DFT results

| Compound | Space group | System | Functional | Remark | Result |
|---|---|---|---|---|---|
| NbP | Pnma | - | DFT-LDA | - | DOS within ~0.2 eV of EF 0.388 states/eV per atom |
| tungsten phosphide (WP2) | C2/m, no. 12 | ε_biax = -1.5% in the (100) plane | DFT (PBEsol) | - | DOS within ~0.2 eV of EF 0.286 states/eV per atom; strain-induced change in total energy 8.502 meV per atom; ⟨σ∥⟩ (tension positive) -6.342 GPa |
| Ir2PdZn4 intermetallic | I4/mmm, no. 139 | - | WC+SOC | - | DOS within ~0.2 eV of EF 0.239 states/eV per atom |
| MgRh2Al | P4/mmm | - | r²SCAN+rVV10 | - | DOS within ~0.2 eV of EF 0.274 states/eV per atom; mean carrier speed at the Fermi energy 7.842 10⁵ m/s; orientationally averaged unscreened plasma frequency 6.151 eV; intraband plasma frequency ωp (E ∥ ab) 6.269 eV; c-axis Drude plasma frequency 5.910 eV; bulk resistivity × MFP, directional mean 11.55 10⁻¹⁶ Ω m² |
| WCu5 | R32 | - | LAK | doubtful: the cells may be in different spin or electronic states, so their differences needn't come from the stated change | DOS within ~0.2 eV of EF 0.394 states/eV per atom |
| NaCu2 intermetallic | Fd-3m, no. 227 | - | DFT (PBEsol) | - | DOS within ~0.2 eV of EF 0.269 states/eV per atom; polycrystalline shear modulus in the Voigt-Reuss-Hill approximation 37.75 GPa; Young's modulus E in the Hill approximation 96.21 GPa; elastic tensor component C11 114.9 GPa; elastic tensor component C12 49.11 GPa; elastic tensor component C44 41.38 GPa |
| MgScZr2N | P4/mmm | - | r²SCAN+SOC | - | DOS within ~0.2 eV of EF 0.444 states/eV per atom |
| NiTi | P21/m | - | TASK | - | DOS within ~0.2 eV of EF 0.433 states/eV per atom; mean carrier speed at the Fermi energy 3.044 10⁵ m/s |